Nb3Bi2S6 (P63/mcm, #193) by DFT-r2SCAN → interband imaginary permittivity ε″ at 3 eV 11, interband imaginary permittivity ε″ at 5 eV 11
Sc13Sn2 (P-1) by DFT-r2SCAN → per-atom electron population of the occupied Sc(3d) states 1.8, DOS-weighted average of E − E_F over occupied Sc 3d states -0.96 eV, per-atom electron population of the occupied Sn(5s) states 1.4, DOS-weighted average of E − E_F over occupied Sn 5s states -7.86 eV, per-atom electron population of the occupied Sn(5p) states 3.5, DOS-weighted average of E − E_F over occupied Sn 5p states -2.57 eV